Relaxed structures from a DFT study of these cases:
- an O vacancy with added S near the interface of monoclinic HfO2(001) on amorphous SiO2
- an O vacancy near the interface of monoclinic HfO2(001) on amorphous SiO2

They can include metastable forms and reference structures, such as a clean host or a free molecule. Learned potentials proposed many of the starting structures, and made any amorphous part.

A periodic cell (Hf50O177SSi39, charge +3, net moment 1 μB), relaxed in r2SCAN:
267
Lattice="11.4649 0 0 0.1224 11.5557 0 0 0 26.6217" pbc="T T T"
O 0.542 4.09 0.023
O 10.512 1.814 0.087
O 2.959 8.658 0.108
O 7.971 8.801 0.069
O 3.473 11.341 0.062
O 1.292 6.727 0.151
O 6.195 4.17 0.289
O 2.811 2.31 0.524
O 9.677 5.297 0.492
O 0.644 9.29 0.511
O 7.484 0.239 0.607
Hf 5.714 11.393 0.647
O 5.396 7.02 0.728
Hf 10.023 9.01 0.956
Hf 3.514 6.828 1.129
Hf 0.805 2.233 1.189
Hf 7.805 4.481 1.217
Hf 9.155 0.773 1.381
Hf 4.772 3.197 1.382
Hf 2.45 10.14 1.539
Hf 0.13 5.552 1.571
Hf 6.831 7.971 1.614
O 1.217 0.318 1.756
O 8.345 2.677 1.797
O 3.66 4.902 1.752
O 5.894 9.723 1.872
O 10.708 7.353 1.992
O 5.513 1.456 2.371
O 7.775 6.175 2.42
O 10.173 10.683 2.399
O 0.943 3.791 2.514
O 3.326 8.374 2.585
O 10.855 1.754 2.727
O 8.642 8.664 2.688
O 6.341 4.028 2.807
O 1.748 6.304 2.756
O 3.904 10.978 2.761
O 3.588 2.873 3.232
O 10.35 5.115 3.191
O 8.18 0.557 3.271
O 1.293 9.757 3.269
O 5.912 7.585 3.452
Hf 0.253 0.017 3.644
Hf 7.188 2.295 3.658
Hf 2.661 4.625 3.677
Hf 9.529 6.987 3.681
Hf 4.898 9.372 3.731
Hf 4.02 1.07 4.01
Hf 10.897 3.353 4.131
Hf 6.36 5.7 4.135
Hf 1.794 7.958 4.126
Hf 8.723 10.306 4.071
O 1.978 0.811 4.392
O 4.356 5.432 4.446
O 6.707 10.037 4.446
O 8.895 3.047 4.497
O 11.262 7.562 4.564
O 5.912 1.334 5.034
O 10.596 10.566 5.048
O 1.341 3.658 5.065
O 8.259 5.951 5.08
O 3.686 8.278 5.152
O 11.19 1.492 5.334
O 4.418 10.747 5.333
O 6.637 3.812 5.365
O 2.098 6.107 5.382
O 8.993 8.41 5.354
O 3.639 2.072 5.891
O 10.534 4.431 5.921
O 1.405 8.994 5.923
O 8.33 11.332 5.907
O 6 6.637 6.021
Hf 1.64 1.771 6.261
Hf 8.52 4.087 6.312
Hf 3.974 6.423 6.327
Hf 10.888 8.656 6.333
Hf 6.335 10.993 6.256
Hf 9.944 0.443 6.696
Hf 5.364 2.782 6.678
Hf 0.799 5.109 6.734
Hf 3.147 9.694 6.728
Hf 7.743 7.378 6.752
O 2.169 11.475 7.037
O 9.039 2.278 7.131
O 4.41 4.579 7.086
O 6.776 9.166 7.092
O 11.372 6.911 7.248
O 6.266 1.085 7.646
O 1.675 3.413 7.654
O 8.617 5.701 7.735
O 10.938 10.313 7.657
O 4.053 8.002 7.767
O 4.84 10.56 7.905
O 0.143 1.323 7.961
O 7.063 3.66 7.965
O 2.489 5.989 8.011
O 9.392 8.244 8.037
O 8.867 0.113 8.519
O 4.312 2.47 8.521
O 2.051 9.341 8.529
O 11.164 4.764 8.579
O 6.71 7.082 8.66
Hf 7.956 1.913 8.878
Hf 3.401 4.302 8.88
Hf 5.74 8.854 8.904
Hf 1.111 11.141 8.871
Hf 10.269 6.575 9.063
Hf 4.824 0.619 9.215
Hf 0.114 2.967 9.293
Hf 7.17 5.249 9.383
Hf 2.527 7.587 9.43
Hf 9.433 9.873 9.367
O 2.783 0.298 9.624
O 7.44 9.594 9.742
O 5.144 4.95 9.806
O 9.664 2.461 9.863
O 0.581 7.13 9.97
O 2.022 3.322 10.18
O 11.312 10.182 10.233
O 6.654 0.879 10.255
O 9.022 5.388 10.339
O 4.485 7.806 10.406
O 7.367 3.349 10.515
O 5.17 10.284 10.502
O 0.51 1.074 10.6
O 2.898 5.676 10.624
O 9.724 7.96 10.755
O 4.406 1.666 11.005
Hf 2.441 1.602 11.151
O 11.287 3.903 11.226
O 2.195 8.907 11.165
O 9.015 10.99 11.173
O 6.772 6.168 11.464
Hf 9.238 3.671 11.568
Hf 4.781 5.912 11.601
Hf 7.092 10.53 11.599
Hf 6.193 2.265 11.8
Hf 0.113 8.264 11.771
Hf 10.666 0.013 11.881
Hf 4.001 9.312 11.862
Hf 1.528 4.725 11.997
O 5.065 3.958 12.434
Hf 8.374 7.083 12.435
O 7.436 8.821 12.419
O 1.538 6.917 12.621
O 2.566 3.007 12.728
O 10.985 9.845 12.735
S 2.49 11.218 12.713
O 9.65 1.652 12.838
O 7.194 0.696 12.902
O 7.657 3.105 13.039
O 9.373 4.996 13.027
O 4.099 7.646 13.02
O 5.242 10.673 13.063
O 10.484 7.113 13.227
O 3.32 5.345 13.298
O 4.832 1.797 13.531
Si 3.978 3.322 13.519
O 0.438 0.526 13.578
O 0.494 4.837 13.637
Si 8.25 1.728 13.68
Si 2.786 6.851 13.657
Si 10.583 5.595 13.943
Si 4.945 0.273 14.214
O 7.87 6.786 14.323
O 1.39 9.668 14.479
Si 0.541 11.054 14.847
O 3.526 0.027 14.952
O 3.819 3.53 15.07
O 2.422 7.354 15.145
O 8.116 1.693 15.29
O 6.002 0.293 15.41
O 10.549 10.662 15.394
O 10.35 5.285 15.501
O 9.326 8.38 15.685
Si 8.118 7.301 15.832
Si 1.799 8.735 15.754
O 1.253 0.161 16.079
Si 6.803 1.421 16.27
O 6.766 7.924 16.416
Si 10.388 9.351 16.365
Si 2.892 11.223 16.366
O 5.916 2.782 16.455
Si 4.524 3.638 16.518
O 0.402 8.654 16.546
O 2.896 9.61 16.57
O 4.665 5.222 16.783
O 8.588 6.24 16.987
Si 10.034 5.519 17.079
O 3.444 0.437 17.587
O 3.445 3.06 17.558
O 11.253 6.429 17.629
O 4.521 7.745 17.625
O 7.141 0.793 17.708
Si 6.036 8.334 17.79
O 9.857 9.824 17.78
Si 4.043 6.219 17.919
O 6.298 9.915 17.908
O 2.43 6.141 18.002
O 9.97 4.282 18.143
Si 3.013 1.779 18.426
O 1.43 1.726 18.682
Si 0.979 6.293 18.719
Si 6.947 11.127 18.764
O 10.726 0.26 19.219
O 6.575 7.668 19.177
Si 9.904 10.506 19.235
O 4.753 5.736 19.292
O 8.341 10.82 19.549
Si 10.647 4.189 19.647
O 0.599 4.992 19.608
O 1 7.627 19.607
Si 0.303 1.353 19.794
O 3.86 1.824 19.78
O 5.799 11.454 19.837
Si 6.015 6.422 20.041
O 10.908 2.673 20.095
O 7.231 5.395 20.266
O 10.591 9.448 20.25
O 1.767 9.962 20.459
Si 0.595 8.829 20.572
Si 4.701 0.815 20.718
O 9.701 4.832 20.796
O 1.072 0.845 21.137
Si 8.248 4.98 21.454
O 5.421 6.831 21.507
Si 2.124 11.127 21.546
O 3.707 11.5 21.533
O 5.711 1.693 21.608
O 5.153 4.204 22.044
O 7.695 3.563 22.073
O 0.554 8.328 22.115
Si 6.201 3.006 22.377
Si 5.02 5.721 22.605
O 8.254 6.155 22.606
O 1.659 10.553 23.01
O 3.543 5.886 23.208
Si 0.74 9.259 23.413
O 6.101 2.555 23.944
O 6.001 5.849 23.886
Si 7.415 6.599 23.931
O 10.771 9.696 23.998
O 7.155 8.169 24.198
O 10.198 0.629 24.299
O 1.706 4.555 24.32
O 11.164 2.967 24.4
O 8.292 10.427 24.5
O 3.567 1.506 24.587
Si 3.168 5.115 24.569
O 1.422 8.381 24.587
O 10.759 5.522 24.719
Si 9.833 10.72 24.792
Si 4.856 2.476 24.933
Si 0.305 4.319 25.027
O 4.173 3.949 25.053
Si 11.103 1.583 25.182
O 8.19 6.041 25.253
Si 7.295 9.395 25.254
O 1.16 1.116 25.663
Si 9.719 6.215 25.736
O 5.961 10.166 25.711
O 3.212 6.197 25.798
Si 2.795 1.126 25.963
O 10.218 7.701 26.018
Si 1.475 8.26 26.168
O 5.254 1.833 26.387
O 10.003 10.742 26.42

A periodic cell (Hf50O177SSi39, charge +4), relaxed in r2SCAN:
267
Lattice="11.4649 0 0 0.1224 11.5557 0 0 0 26.6217" pbc="T T T"
O 0.542 4.06 0.033
O 10.492 1.817 0.086
O 2.898 8.618 0.08
O 7.949 8.833 0.11
O 3.444 11.298 0.087
O 1.192 6.719 0.201
O 6.124 4.136 0.292
O 2.791 2.27 0.506
O 9.662 5.274 0.546
O 0.605 9.294 0.484
O 7.451 0.232 0.627
Hf 5.682 11.373 0.63
O 5.491 6.976 0.746
Hf 3.576 6.756 0.893
Hf 10.012 9 0.939
Hf 0.787 2.218 1.183
Hf 7.748 4.483 1.197
Hf 9.131 0.77 1.366
Hf 4.706 3.163 1.35
Hf 0.144 5.567 1.547
Hf 2.406 10.074 1.518
Hf 6.839 7.983 1.649
O 1.195 0.293 1.781
O 8.294 2.676 1.801
O 3.606 4.887 1.761
O 5.842 9.706 1.888
O 10.657 7.349 2.016
O 5.475 1.445 2.381
O 10.136 10.681 2.405
O 0.917 3.758 2.53
O 7.761 6.149 2.454
O 3.29 8.334 2.575
O 10.822 1.736 2.732
O 8.622 8.656 2.723
O 6.298 4.022 2.812
O 1.659 6.254 2.846
O 3.844 10.944 2.788
O 3.515 2.816 3.222
O 10.337 5.098 3.237
O 8.148 0.543 3.285
O 1.232 9.7 3.26
O 5.894 7.556 3.497
Hf 7.137 2.272 3.634
Hf 0.334 11.525 3.613
Hf 2.624 4.594 3.657
Hf 9.509 6.946 3.668
Hf 4.834 9.32 3.716
Hf 3.975 1.028 3.996
Hf 10.866 3.335 4.11
Hf 6.324 5.67 4.126
Hf 1.777 7.913 4.098
Hf 8.674 10.287 4.061
O 1.939 0.728 4.447
O 8.858 3.024 4.5
O 4.325 5.364 4.493
O 6.658 10.014 4.454
O 11.238 7.515 4.601
O 5.861 1.271 5.05
O 1.308 3.6 5.106
O 8.215 5.897 5.109
O 10.548 10.517 5.062
O 3.652 8.2 5.189
O 11.146 1.448 5.339
O 6.583 3.735 5.38
O 2.064 6.046 5.438
O 8.958 8.356 5.383
O 4.36 10.675 5.361
O 3.593 2.033 5.905
O 1.372 8.991 5.922
O 8.28 11.284 5.936
O 10.504 4.372 5.975
O 5.97 6.556 6.072
Hf 1.598 1.709 6.245
Hf 6.282 10.944 6.25
Hf 8.48 4.042 6.285
Hf 3.951 6.331 6.33
Hf 10.867 8.606 6.305
Hf 9.903 0.412 6.661
Hf 5.325 2.692 6.679
Hf 0.775 5.039 6.739
Hf 7.727 7.309 6.738
Hf 3.117 9.621 6.732
O 8.976 2.236 7.139
O 6.715 9.084 7.087
O 2.189 11.436 7.145
O 4.36 4.483 7.162
O 11.364 6.852 7.295
O 6.207 1.023 7.69
O 1.636 3.344 7.73
O 10.889 10.278 7.672
O 8.615 5.639 7.763
O 4.009 7.932 7.83
O 4.778 10.49 7.938
O 0.099 1.267 7.955
O 7.004 3.619 7.979
O 2.454 5.905 8.054
O 9.379 8.183 8.05
O 8.846 0.105 8.516
O 1.945 9.211 8.545
O 4.213 2.329 8.571
O 11.198 4.721 8.694
O 6.71 7.005 8.7
Hf 7.888 1.867 8.848
Hf 3.313 4.129 8.891
Hf 5.732 8.777 8.879
Hf 1.069 11.058 8.855
Hf 10.253 6.496 9.035
Hf 4.673 0.503 9.291
Hf 0.084 2.844 9.326
Hf 9.408 9.86 9.274
Hf 7.102 5.163 9.377
Hf 2.504 7.467 9.379
O 7.439 9.638 9.645
O 2.684 0.072 9.865
O 9.597 2.449 9.879
O 5.065 4.751 9.885
O 0.521 7.231 10.118
O 6.539 0.832 10.289
O 2.014 3.022 10.327
O 8.955 5.348 10.342
O 11.261 10.054 10.295
O 0.41 0.97 10.524
O 7.296 3.258 10.532
O 4.655 7.497 10.47
O 5.207 10.2 10.478
O 2.733 5.529 10.641
O 9.454 7.97 10.817
O 2.86 8.952 11.006
O 8.997 11.011 11.095
O 4.272 1.481 11.191
O 11.237 3.726 11.331
Hf 2.259 1.309 11.424
Hf 7.104 10.64 11.453
Hf 9.174 3.68 11.565
Hf 4.69 5.719 11.624
O 6.697 5.918 11.59
Hf 6.111 2.236 11.825
Hf 11.186 8.376 11.775
Hf 10.591 0.072 11.88
Hf 1.539 4.476 11.976
Hf 4.763 8.963 12.046
O 6.852 8.676 12.124
Hf 8.181 7.051 12.386
S 2.183 9.382 12.375
O 4.892 3.796 12.587
O 1.708 7.824 12.818
O 10.751 9.956 12.831
O 7.223 0.735 12.869
O 9.681 1.66 12.904
O 2.457 2.853 12.914
O 7.637 3.118 13.037
O 9.311 5.118 12.996
O 5.404 10.662 13.04
O 0.973 0.479 13.059
O 3.009 5.481 13.199
O 0.495 5.4 13.332
O 10.298 7.316 13.277
O 4.301 7.475 13.312
O 4.684 1.562 13.726
Si 8.252 1.756 13.701
Si 3.908 3.018 13.663
Si 2.833 6.956 13.816
Si 10.506 5.788 13.889
Si 5.029 0.047 14.345
O 7.901 7.119 14.307
O 1.546 9.857 14.417
Si 0.885 11.375 14.557
O 3.756 3.6 15.102
O 3.932 10.922 15.111
O 10.842 11.182 15.12
O 8.164 1.742 15.307
O 2.334 7.462 15.261
O 6.173 0.245 15.425
O 10.455 5.372 15.438
O 8.957 9.235 15.449
O 1.643 0.541 15.704
Si 1.57 8.841 15.736
Si 8.217 7.798 15.752
O 11.468 8.746 16.042
Si 10.304 9.906 16.034
Si 6.853 1.443 16.291
O 5.916 2.776 16.357
Si 2.958 11.191 16.387
Si 4.556 3.669 16.523
O 6.8 7.947 16.458
O 4.768 5.25 16.729
O 9.122 6.969 16.82
O 2.387 9.719 16.821
Si 10.309 5.885 17.004
O 0.243 6.565 17.438
O 3.549 0.45 17.549
O 10.081 10.44 17.507
O 3.522 3.079 17.591
O 4.595 7.794 17.656
O 7.145 0.883 17.761
Si 6.101 8.401 17.836
Si 4.238 6.227 17.933
O 6.336 9.988 17.867
O 2.663 6.062 18.122
O 10.025 4.765 18.163
Si 3.11 1.768 18.435
O 1.53 1.661 18.686
Si 1.224 6.432 18.73
Si 6.993 11.159 18.775
Si 10.01 10.667 19.109
O 5.047 5.707 19.22
O 6.677 7.77 19.219
O 10.728 0.434 19.441
O 8.425 10.793 19.443
O 1.299 7.82 19.524
Si 10.722 4.443 19.648
O 0.652 5.266 19.676
Si 0.39 1.509 19.847
O 3.983 1.808 19.763
O 11.058 2.899 19.9
O 10.712 9.435 19.887
O 5.864 11.396 19.889
Si 6.182 6.479 20.073
O 7.424 5.504 20.331
O 1.778 10.2 20.443
Si 0.702 8.978 20.462
Si 4.793 0.818 20.752
O 9.819 4.893 20.906
O 1.156 1.065 21.222
O 5.476 6.835 21.493
O 3.636 0.038 21.599
O 5.864 1.693 21.564
Si 8.359 5.019 21.559
Si 2.154 11.287 21.606
O 5.26 4.189 21.959
O 0.543 8.493 22.005
O 7.787 3.588 22.127
Si 6.287 3.005 22.379
Si 5.048 5.686 22.551
O 8.325 6.157 22.738
O 1.662 10.63 23.029
O 3.548 5.789 23.079
Si 0.733 9.315 23.386
O 6.096 2.508 23.924
O 5.995 5.798 23.863
Si 7.392 6.557 24.015
O 10.758 9.745 23.969
O 10.143 0.661 24.309
O 1.698 4.676 24.341
O 7.13 8.125 24.269
O 11.239 2.957 24.392
Si 3.217 5.141 24.528
O 8.269 10.403 24.5
O 3.554 1.394 24.573
O 1.35 8.379 24.563
O 10.69 5.468 24.753
Si 9.805 10.736 24.787
Si 4.823 2.412 24.886
O 4.115 3.852 24.954
Si 0.327 4.333 25.036
Si 11.094 1.585 25.177
Si 7.279 9.383 25.277
O 8.118 5.981 25.366
O 1.131 1.062 25.679
O 3.463 6.195 25.68
O 5.936 10.154 25.711
Si 9.677 6.175 25.779
Si 2.77 1.069 25.953
O 10.139 7.684 26.019
Si 1.398 8.195 26.157
O 5.222 1.793 26.366
O 9.97 10.753 26.419

A periodic cell (Hf50O177SSi39, charge +4), relaxed in r2SCAN:
267
Lattice="11.4649 0 0 0.1224 11.5557 0 0 0 26.6217" pbc="T T T"
O 10.504 1.845 0.103
O 0.526 4.084 0.055
O 2.942 8.639 0.112
O 7.978 8.835 0.079
O 3.466 11.333 0.076
O 6.207 4.141 0.283
O 1.228 6.737 0.261
O 2.829 2.312 0.486
O 9.671 5.338 0.502
O 0.645 9.327 0.522
O 7.495 0.284 0.594
Hf 5.735 11.407 0.576
O 5.531 7.008 0.752
Hf 10.046 9.033 0.949
Hf 3.619 6.788 0.953
Hf 0.815 2.261 1.187
Hf 7.806 4.525 1.216
Hf 4.755 3.188 1.302
Hf 9.165 0.803 1.375
Hf 2.458 10.122 1.531
Hf 0.163 5.596 1.56
Hf 6.878 8.031 1.642
O 1.24 0.339 1.778
O 8.366 2.727 1.825
O 3.683 4.913 1.774
O 5.892 9.766 1.873
O 10.695 7.388 2.024
O 5.527 1.502 2.343
O 10.187 10.729 2.421
O 0.961 3.807 2.531
O 7.808 6.211 2.456
O 3.345 8.391 2.592
O 10.869 1.786 2.735
O 8.666 8.715 2.721
O 6.361 4.077 2.816
O 1.719 6.298 2.844
O 3.893 11.002 2.787
O 3.565 2.863 3.19
O 10.347 5.138 3.222
O 8.172 0.586 3.264
O 1.288 9.762 3.274
O 5.944 7.627 3.487
Hf 0.277 0.034 3.619
Hf 7.205 2.338 3.633
Hf 2.696 4.646 3.649
Hf 9.56 7.01 3.68
Hf 4.902 9.396 3.712
Hf 4.039 1.097 3.978
Hf 10.922 3.392 4.111
Hf 6.385 5.739 4.121
Hf 1.837 7.969 4.101
Hf 8.745 10.354 4.067
O 2.004 0.814 4.427
O 4.384 5.446 4.48
O 6.732 10.077 4.467
O 8.919 3.036 4.556
O 11.293 7.58 4.609
O 5.926 1.364 5.042
O 1.358 3.686 5.085
O 8.277 5.977 5.111
O 10.617 10.591 5.077
O 3.713 8.297 5.172
O 11.213 1.519 5.331
O 6.662 3.842 5.38
O 2.13 6.14 5.434
O 9.022 8.449 5.388
O 4.442 10.768 5.353
O 3.666 2.144 5.871
O 10.563 4.494 5.93
O 1.444 9.064 5.93
O 8.358 11.43 5.914
O 6.032 6.685 6.039
Hf 1.672 1.812 6.221
Hf 6.366 11.051 6.235
Hf 8.558 4.13 6.295
Hf 4.013 6.45 6.315
Hf 10.939 8.704 6.31
Hf 9.991 0.483 6.683
Hf 5.389 2.812 6.662
Hf 0.825 5.151 6.719
Hf 7.773 7.422 6.731
Hf 3.187 9.725 6.715
O 4.452 4.614 7.124
O 6.828 9.229 7.114
O 2.263 11.536 7.098
O 9.183 2.374 7.268
O 11.452 6.976 7.31
O 6.332 1.149 7.697
O 1.693 3.471 7.686
O 8.662 5.768 7.746
O 10.983 10.363 7.688
O 4.091 8.05 7.789
O 0.19 1.366 7.912
O 4.884 10.625 7.928
O 7.119 3.704 7.968
O 2.527 6.032 8.055
O 9.444 8.285 8.084
O 8.891 0.14 8.528
O 4.303 2.476 8.508
O 11.164 4.807 8.61
O 2.076 9.357 8.565
O 6.719 7.135 8.66
Hf 1.188 11.192 8.847
Hf 8.016 1.946 8.886
Hf 3.436 4.324 8.886
Hf 5.773 8.911 8.867
Hf 10.351 6.645 9.058
Hf 4.86 0.678 9.245
Hf 0.178 2.979 9.243
Hf 7.221 5.313 9.312
Hf 2.578 7.605 9.412
Hf 9.502 9.913 9.355
O 2.861 0.222 9.776
O 5.214 5.005 9.804
O 7.507 9.581 9.768
O 0.631 7.208 10.082
O 9.699 2.274 10.171
O 2.051 3.317 10.199
O 6.715 0.934 10.332
O 9.06 5.511 10.332
O 11.335 10.308 10.287
O 0.574 1.192 10.406
O 4.493 7.863 10.428
O 7.418 3.485 10.498
O 5.233 10.305 10.527
O 2.961 5.674 10.626
O 9.823 8.081 10.89
O 4.47 1.795 10.998
Hf 2.467 1.595 11.215
O 11.307 3.966 11.2
O 9.02 11.093 11.159
O 2.207 9.034 11.259
Hf 9.286 3.887 11.504
O 6.858 6.281 11.544
Hf 7.128 10.513 11.536
Hf 10.616 0.326 11.644
Hf 4.89 5.971 11.564
Hf 6.257 2.391 11.759
Hf 0.246 8.308 11.84
Hf 4.024 9.329 11.865
Hf 1.582 4.721 11.962
O 5.244 4.069 12.472
Hf 8.457 7.197 12.542
O 7.489 8.905 12.506
O 1.648 6.843 12.578
O 1.275 0.619 12.702
O 2.695 3.071 12.708
O 11.083 10.221 12.771
O 7.986 2.834 12.903
O 4.141 7.655 13.024
O 9.389 5.062 13.114
O 5.221 10.674 13.101
S 2.717 11.391 13.093
O 7.08 0.565 13.196
O 3.449 5.296 13.306
O 10.592 7.162 13.269
O 9.791 1.101 13.367
O 5.015 1.919 13.493
Si 4.059 3.508 13.525
O 0.521 4.822 13.607
Si 2.879 6.786 13.641
Si 8.34 1.561 13.864
Si 5.515 0.423 13.966
Si 10.658 5.629 14.001
O 1.067 8.96 14.142
Si 11.456 10.21 14.344
O 3.095 0.353 14.526
O 8.112 7.004 14.48
O 3.87 3.5 15.088
O 2.517 7.132 15.169
O 10.153 9.845 15.166
O 0.817 11.326 15.201
O 7.93 1.711 15.412
O 5.723 0.37 15.538
O 10.543 5.408 15.587
Si 1.712 8.469 15.592
Si 2.322 11.241 15.826
O 2.716 9.682 15.993
Si 8.04 7.104 16.096
Si 6.631 1.438 16.427
O 6.57 7.578 16.504
O 0.422 8.42 16.53
Si 4.39 3.629 16.616
Si 10.377 9.104 16.615
O 5.802 2.803 16.675
O 9.115 8.16 16.714
O 4.497 5.21 16.867
O 8.45 5.755 16.922
O 2.603 0.555 17.048
Si 10.018 5.383 17.152
O 3.245 3.019 17.567
O 4.285 7.782 17.598
O 6.206 9.848 17.74
O 10.453 10.212 17.744
O 7.012 0.722 17.796
Si 5.84 8.276 17.768
O 2.227 6.125 17.944
Si 3.839 6.244 17.949
O 10.993 6.459 17.889
O 10.127 4.089 18.14
Si 2.723 1.655 18.254
Si 6.916 10.935 18.727
Si 0.864 6.311 18.819
O 1.254 1.753 18.866
O 6.348 7.735 19.206
O 3.843 1.173 19.269
O 4.528 5.832 19.349
O 8.373 10.533 19.296
Si 9.988 10.516 19.272
O 10.56 0.35 19.66
Si 10.636 4.178 19.728
O 0.571 5.013 19.732
O 1.068 7.652 19.661
O 5.909 11.151 19.961
Si 0.234 1.404 20.091
Si 5.837 6.47 20.074
O 7.067 5.444 20.204
O 10.58 9.349 20.214
O 10.9 2.754 20.403
Si 4.689 0.631 20.538
O 1.707 10.031 20.511
Si 0.6 8.835 20.628
O 9.55 4.91 20.662
O 5.549 1.832 21.171
O 1.115 0.891 21.351
Si 8.11 4.992 21.363
O 3.732 11.49 21.536
O 5.336 6.881 21.556
Si 2.151 11.127 21.645
O 7.585 3.537 21.916
O 5.086 4.244 21.981
Si 6.076 2.977 22.171
O 0.549 8.34 22.162
O 8.166 6.124 22.549
Si 4.958 5.729 22.623
O 1.757 10.489 23.094
O 3.481 5.861 23.195
Si 0.775 9.233 23.483
O 5.958 2.328 23.668
O 5.969 5.825 23.886
Si 7.388 6.566 23.914
O 10.825 9.749 24.041
O 7.16 8.14 24.201
O 10.167 0.668 24.314
O 11.158 3.002 24.418
O 1.763 4.509 24.405
O 3.503 1.403 24.543
O 8.319 10.4 24.487
Si 3.234 5.101 24.601
O 1.387 8.301 24.642
O 10.812 5.559 24.746
Si 4.818 2.363 24.79
Si 9.842 10.747 24.808
O 4.226 3.85 24.925
Si 0.339 4.34 25.053
Si 11.085 1.617 25.191
O 8.216 6.009 25.205
Si 7.315 9.375 25.239
O 1.13 1.117 25.69
Si 9.728 6.233 25.729
O 5.98 10.162 25.679
O 3.458 6.117 25.786
Si 2.77 1.099 25.95
O 10.183 7.736 26.021
Si 1.436 8.205 26.23
O 5.267 1.794 26.275
O 9.996 10.782 26.439
